Simulation summary

AlN (wurtzite), Mg content 25% and Zr content 25% of cation sites, stress-free, Al$_{24}$Mg$_{12}$Zr$_{12}$N$_{48}$ SQS supercell, one configuration by DFT (PBEsol) -> static relative permittivity ε$_{r}$ normal to c at constant strain 10.71, static dielectric constant parallel to c at constant strain, ε$_{∥}$^S 17.64
AlN (wurtzite), Zn content 8.33% and Si content 8.33% of cation sites, stress-free, Al$_{40}$Zn$_{4}$Si$_{4}$N$_{48}$ SQS supercell, one configuration by DFT (PBEsol) -> static relative permittivity ε$_{r}$ normal to c at constant strain 8.66, static dielectric constant parallel to c at constant strain, ε$_{∥}$^S 10.23
wurtzite AlN with Sc on 41.7% of the cation sites, with the dopants filling whole columns along c, stress-free, Al28Sc20N48 cell by r2SCAN+rVV10 -> static relative permittivity ε$_{r}$ normal to c at constant strain 9.90, static dielectric constant parallel to c at constant strain, ε$_{∥}$^S 14.46
GaN (wurtzite), Be content 12.5% and Hf content 12.5% of cation sites, stress-free, Ga$_{36}$Be$_{6}$Hf$_{6}$N$_{48}$ SQS supercell, one configuration by r2SCAN+rVV10 (remark: not checked against measurements) -> static relative permittivity ε$_{r}$ normal to c at constant strain 10.55, static dielectric constant parallel to c at constant strain, ε$_{∥}$^S 13.54
wurtzite Al$_{0.75}$Sc$_{0.25}$N with substitutional Mg (4.17% of cations) and substitutional O (4.17% of anions), stress-free, Al$_{34}$Sc$_{12}$Mg$_{2}$N$_{46}$O$_{2}$ SQS supercell, one configuration by r2SCAN+rVV10 -> static relative permittivity ε$_{r}$ normal to c at constant strain 9.02, static dielectric constant parallel to c at constant strain, ε$_{∥}$^S 12.15
columnar-ordered Sc-substituted wurtzite GaN (Sc on 50% of cation sites, filled columns parallel to the c axis), Ga$_{24}$Sc$_{24}$N$_{48}$ cell at its equilibrium lattice parameters by HSE06 hybrid DFT (remark: not checked against measurements) -> static relative permittivity ε$_{r}$ normal to c at constant strain 10.72, static dielectric constant parallel to c at constant strain, ε$_{∥}$^S 13.81
AlN (wurtzite), Zn content 4.17% and Hf content 4.17% of cation sites, stress-free, Al$_{44}$Zn$_{2}$Hf$_{2}$N$_{48}$ SQS supercell, one configuration by r2SCAN+rVV10 -> static relative permittivity ε$_{r}$ normal to c at constant strain 8.12, static dielectric constant parallel to c at constant strain, ε$_{∥}$^S 9.84
vacancy-compensated Be-doped wurtzite GaN (Be on 6.25% of cation sites, vacancies on 2.08% of N sites), stress-free, Ga$_{45}$Be$_{3}$N$_{47}$ SQS supercell, one configuration by r2SCAN meta-GGA (remark: not checked against measurements) -> static relative permittivity ε$_{r}$ normal to c at constant strain 9.63, static dielectric constant parallel to c at constant strain, ε$_{∥}$^S 10.58
wurtzite Al0.75Sc0.25N with B on 12.5% of the cation sites, stress-free, one quasi-random Al30Sc12B6N48 cell by DFT-LDA -> static relative permittivity ε$_{r}$ normal to c at constant strain 11.47, static dielectric constant parallel to c at constant strain, ε$_{∥}$^S 15.07
wurtzite AlN with Mg on 8.33% of the cation sites and Si on 8.33% of the cation sites, (0001) film at +1% biaxial strain, one quasi-random Al40Mg4Si4N48 cell by DFT-LDA (remark: not checked against measurements) -> static relative permittivity ε$_{r}$ normal to c at constant strain 8.44, static dielectric constant parallel to c at constant strain, ε$_{∥}$^S 9.95
AlN (wurtzite), Ca content 4.17% and Ge content 4.17% of cation sites, stress-free, Al$_{44}$Ca$_{2}$Ge$_{2}$N$_{48}$ SQS supercell, one configuration by DFT (PBEsol) -> static relative permittivity ε$_{r}$ normal to c at constant strain 8.56, static dielectric constant parallel to c at constant strain, ε$_{∥}$^S 10.15
La-doped wurtzite AlN with La on 8.33% of cation sites, (0001)-oriented film at -1% biaxial strain, single Al$_{44}$La$_{4}$N$_{48}$ special quasirandom structure by DFT (PBEsol) (remark: not checked against measurements) -> static relative permittivity ε$_{r}$ normal to c at constant strain 9.91, static dielectric constant parallel to c at constant strain, ε$_{∥}$^S 11.91
In-doped wurtzite AlN with In on 8.33% of cation sites, (0001)-oriented film at +2% biaxial strain, single Al$_{44}$In$_{4}$N$_{48}$ special quasirandom structure by r2SCAN+rVV10 (remark: not checked against measurements) -> static relative permittivity ε$_{r}$ normal to c at constant strain 8.46, static dielectric constant parallel to c at constant strain, ε$_{∥}$^S 9.88
wurtzite GaN with Gd on 16.7% of the cation sites, (0001) film at -2% biaxial strain, one quasi-random Ga40Gd8N48 cell by r2SCAN+rVV10 (remark: not checked against measurements) -> static relative permittivity ε$_{r}$ normal to c at constant strain 10.53, static dielectric constant parallel to c at constant strain, ε$_{∥}$^S 12.09
Y-doped wurtzite Al$_{0.67}$Sc$_{0.33}$N with Y on 12.5% of cation sites, stress-free, Al$_{26}$Sc$_{16}$Y$_{6}$N$_{48}$ SQS supercell, one configuration by r2SCAN meta-GGA -> static relative permittivity ε$_{r}$ normal to c at constant strain 10.45, static dielectric constant parallel to c at constant strain, ε$_{∥}$^S 15.06
wurtzite AlN with In on 8.33% of the cation sites and Lu on 8.33% of the cation sites, stress-free, one quasi-random Al40In4Lu4N48 cell by HSE06 hybrid DFT -> static relative permittivity ε$_{r}$ normal to c at constant strain 8.43, static dielectric constant parallel to c at constant strain, ε$_{∥}$^S 10.13